DFT results

Q: What does r²SCAN shifted to the HSE06 gap give for B<sub>2</sub>CS [#122]?
A: The calculated onset above band gap is 2.21 eV, the onset of direct absorption at 10 per μm is 4.87 eV, the direct absorption at 589 nm is 0.00 per μm and the efficiency of an ideal solar cell 0.5 μm thick by direct absorption is 0.4 %.

Q: What does r²SCAN+rVV10 shifted to the HSE06 gap give for CuAu-ordered Ga2SbAs [P-4m2]?
A: The calculated onset above band gap is 0.10 eV, the onset of direct absorption at 10 per μm is 2.06 eV, the direct absorption at 589 nm is 12 per μm and the efficiency of an ideal solar cell 0.5 μm thick by direct absorption is 20.0 %.

Task: estimate the r²SCAN shifted to the HSE06 gap result for MnCr<sub>2</sub>Se<sub>4</sub> [#12].
Answer: calculated onset above band gap 0.41 eV, onset of direct absorption at 10 per μm 1.88 eV, direct absorption at 589 nm 17 per μm and efficiency of an ideal solar cell 0.5 μm thick by direct absorption 22.9 %

Task: estimate the r²SCAN+rVV10 shifted to the HSE06 gap result for Sr2ScInTe5 [Cmc21].
Answer: calculated onset above band gap 0.15 eV, onset of direct absorption at 10 per μm 2.44 eV, direct absorption at 589 nm 6.9 per μm and efficiency of an ideal solar cell 0.5 μm thick by direct absorption 25.7 %